Sc4Sb3Se (Pm-3m) by SCAN+rVV10 -> ΔE_f -1.2 eV atom⁻¹
Fr2AgBiBr3Cl3 (Fmm2) by DFT (PBEsol) -> ΔE_f -1.3 eV atom⁻¹
Ba5SrS2Se4 (C2/m) by HSE06 hybrid DFT -> ΔE_f -2.3 eV atom⁻¹
Al2S2Se (Cc) by r2SCAN meta-GGA -> ΔE_f -1.2 eV atom⁻¹
Pb3Ge5 (Amm2) by mBEEF (remark: doubtful: it includes the strain energy of another functional's geometry) -> ΔE_f 0.2 eV atom⁻¹
NiPtGe (F-43m) by r2SCAN meta-GGA -> ΔE_f -0.3 eV atom⁻¹
La2PdAgGe2 (P-6m2) by MACE-MPA-0 (machine-learned potential) -> ΔE_f -0.8 eV atom⁻¹
La2SeS3 (Imm2) by DFT (PBEsol) -> ΔE_f -1.8 eV atom⁻¹
Fr2PI5 (I4mm) by HSE06 hybrid DFT -> ΔE_f -0.9 eV atom⁻¹
CuRh3Al4 (Im-3m) by PET-OMat-S (machine-learned potential) -> ΔE_f -0.9 eV atom⁻¹
Y2WN4 (Fddd) by DFT-LDA -> ΔE_f -1.5 eV atom⁻¹
HfPdCuSi2 (I-4m2) by LAK -> ΔE_f -0.5 eV atom⁻¹